First-principles data

Calculations on the (1 1 0) surface plane of intermetallic RuTi (Pm-3m) (slab thickness = 8.6 Å) with LDA yield a density of states within about 0.2 eV of the Fermi energy of 0.732 states/eV per atom.

With PBE, we obtain for δ′-Ti2N a density of states within about 0.2 eV of the Fermi energy of 0.438 states/eV per atom.